{"formula": "Ni3Sn2", "sg": "Pnma", "case": "biaxial ε_∥ = -2%, (001) plane", "xc": "DFT (PBEsol)", "longest Ni bond length in the first coordination shell [angstrom]": 2.880, "out-of-plane strain normal to (001) [%]": 1.756}
{"formula": "RuCoPdNi", "sg": "Pmmm", "case": "biaxial ε_∥ = +3%, (001) plane", "xc": "DFT (PBE)", "longest Ni bond length in the first coordination shell [angstrom]": 2.709, "out-of-plane strain normal to (001) [%]": -2.965}
{"formula": "PtNiSi2", "sg": "Pmn2_1", "case": "uniaxially strained by -1% along [100]", "xc": "DFT (PBEsol)", "longest Ni bond length in the first coordination shell [angstrom]": 2.797, "average strain perpendicular to the loading direction [%]": 0.394}
{"formula": "CoNiB2", "sg": "P2_1/m", "case": "uniaxially strained by -0.8% along [001]", "xc": "DFT (PBEsol)", "longest Ni bond length in the first coordination shell [angstrom]": 2.164, "average strain perpendicular to the loading direction [%]": 0.240}
{"formula": "Rh2Co4Ni", "sg": "Imm2", "case": "biaxial ε_∥ = -2.4%, (100) plane", "xc": "DFT (PBE)", "longest Ni bond length in the first coordination shell [angstrom]": 2.703, "out-of-plane strain normal to (100) [%]": 1.905}
{"formula": "Co3Ni2Si10", "sg": "C2/m", "case": "biaxial ε_∥ = +2.4%, (001) plane", "xc": "DFT (PBE)", "longest Ni bond length in the first coordination shell [angstrom]": 2.376, "out-of-plane strain normal to (001) [%]": -2.239}
{"formula": "CoNi3Ge2Si2", "sg": "Pmm2", "case": "uniaxially strained by -1.2% along [010]", "xc": "DFT (r2SCAN)", "longest Ni bond length in the first coordination shell [angstrom]": 2.711, "average strain perpendicular to the loading direction [%]": 0.658}
{"formula": "RuNiGe2", "sg": "P2_1/m", "case": "biaxial ε_∥ = -1.2%, (001) plane", "xc": "DFT (PBEsol)", "longest Ni bond length in the first coordination shell [angstrom]": 2.571, "out-of-plane strain normal to (001) [%]": 1.346}
{"formula": "nickel tungstate (NiWO4)", "sg": "P2/c", "case": "uniaxially strained by +2.4% along [100]", "xc": "DFT (PBE)", "longest Ni bond length in the first coordination shell [angstrom]": 2.086, "average strain perpendicular to the loading direction [%]": -0.690}
{"formula": "PtNi3Si4", "sg": "Pm", "case": "+0.5% biaxial strain in the (001) plane", "xc": "DFT (PBEsol)", "longest Ni bond length in the first coordination shell [angstrom]": 2.751, "out-of-plane strain normal to (001) [%]": -0.493}
{"formula": "Ni3Cu3Sn2", "sg": "Amm2", "case": "-1.2% biaxial strain in the (100) plane", "xc": "DFT (PBE)", "longest Ni bond length in the first coordination shell [angstrom]": 2.795, "out-of-plane strain normal to (100) [%]": 1.102}
{"formula": "FeCoPtNi", "sg": "Pmmm", "case": "uniaxially strained by -1.5% along [010]", "xc": "DFT (PBEsol)", "longest Ni bond length in the first coordination shell [angstrom]": 2.591, "average strain perpendicular to the loading direction [%]": 0.583}
{"formula": "PdNiGe2", "sg": "Pmn2_1", "case": "biaxial ε_∥ = -0.75%, (001) plane", "xc": "DFT (PBEsol)", "longest Ni bond length in the first coordination shell [angstrom]": 2.889, "out-of-plane strain normal to (001) [%]": 0.857}
{"formula": "Co2Si-type dinickel germanide", "case": "biaxial ε_∥ = +1.5%, (010) plane", "xc": "DFT (PBE)", "longest Ni bond length in the first coordination shell [angstrom]": 2.894, "out-of-plane strain normal to (010) [%]": -1.583}
{"formula": "m-Ni4B3", "case": "biaxial ε_∥ = +2%, (001) plane", "xc": "DFT (LDA)", "longest Ni bond length in the first coordination shell [angstrom]": 2.236, "out-of-plane strain normal to (001) [%]": -1.901}
{"formula": "TiNiGe", "sg": "Pnma", "case": "at 6 GPa", "xc": "DFT (PBEsol)", "longest Ni bond length in the first coordination shell [angstrom]": 2.922, "(V − V_0)/V_0 [%]": -3.062}